Simulation summary

* niobium disulfide [P$\bar{6}$2c, #190]: r²SCAN+rVV10 mean atomic volume 20 Å³/atom